DFT results

Formula, Case, Functional, Remark, Result
amorphous InGaO_x (In/Ga = 1/5), "Ga atom (bonded to 5 O at 1.88 to 2.00 Å), defect-free, quenched sample 7", LAK on r²SCAN geometries, such values missed their lab check; a learned potential made the glass, quadrupole coupling C_Q of ⁷¹Ga 3.8 MHz
amorphous GaZnO_x (Ga/Zn = 5/1), "Ga atom (bonded to 4 O; 3.70 Å from the defect) at interstitial H (charge -1; as a hydroxyl; nearest metals Ga at 2.5 Å, Zn at 2.6 Å, Ga at 2.7 Å, Zn at 2.8 Å and Ga at 3.0 Å)", r²SCAN, such values missed their lab check; a learned potential made the glass; metals trap two of the electrons, quadrupole coupling C_Q of ⁷¹Ga -25.9 MHz; field-gradient asymmetry η 0.87